With HSE06 on r2SCAN+rVV10 geometries, we obtain for layered hexagonal (held flat) AlN with Ca on 16.7% of the cation sites and Si on 16.7% of the cation sites (clamped to the wurtzite phase's (0001) plane at +3% biaxial strain, one quasi-random Al32Ca8Si8N48 cell) (remark: this method missed its lab check) a calculated energy band gap (counting any defect levels) of 3.6 eV.